Calculated properties

Q: What does r2SCAN give for an In atom (neighbours O at 2.05, 2.07, 2.13, 2.13 and 2.17 Å; nearest metal Ga at 2.94 Å; 2.67 Å from the defect) at interstitial H (charge +1; as a hydroxyl; nearest metals In at 2.6 Å, In at 2.7 Å, Zn at 2.8 Å, Zn at 3.0 Å and In at 3.1 Å) in low-density non-crystalline InGaZnO4 (mass density 5.53 g/cm³) (remark: not checked against measurements; a learned potential made the glass; without the cell's charged background, about 0.2 eV higher per unit of positive charge; with the core hole its sign may differ)?
A: The initial-state In 1s binding-energy shift (relative to its element's mean in the defect-free film) is 0.18 eV and the initial-state In 1s binding-energy shift (relative to the same atom without the defect) is 0.27 eV.